formula	system	method	remark	result
4H-SiC(0001) with one OH on every top-layer Si atom	ordered monolayer of the silanetriol C2H8O3Si (O-H* + R-Si(OH)3 → O-Si(OH)2R* + H2O, R = ethyl), packing density 3.49 molecules/nm², 2 per supercell	rev-vdW-DF2	this kind of calculation missed its lab check; on the hexagonally stacked one of this polytype's two terraces; the silanes aren't cross-linked	film thickness from the topmost atom of the uncoated substrate to the topmost atom of the monolayer, ignoring hydrogen 4.2 Å
α-quartz-type SiO₂(10-10) with a vicinal silanol density of 7.6 per nm²	C atom (in C2H6Al; bonded to 3 H and Al; one of 2 alike) of the adsorbed product of the step O-H* + AlMe3 → O-AlMe2* + CH4, 0.76 nm⁻² coverage	r²SCAN ΔSCF on r²SCAN+rVV10 geometries	not checked against measurements; the product may have lower forms	C 1s binding energy shift relative to C bonded to 3 H and Al in gas-phase trimethylaluminum -0.89 eV; C 1s core-level shift in the initial-state approximation, referenced to C bonded to 3 H and Al in gaseous Al(CH3)3 -0.25 eV; ΔEFS(C 1s) vs. C(3 H, Al) in AlMe3(g) -0.64 eV